| compound | case | method | remark | change in transition-state energy from the clean surface, with both energies relative to the gas [eV] |
|---|---|---|---|---|
| the reaction CH3CH2I* → C2H5* + I* on Mo(110) precovered with 1.7 C6H6 per nm² | 1.75 nm² cell | r2SCAN+rVV10//rev-vdW-DF2 | the same calculation in rev-vdW-DF2 missed its lab check on clean surfaces' barriers; the clean surface's cell may differ in width; further bonds break past the saddle; the top lies below the separated reactants or products | -0.12 |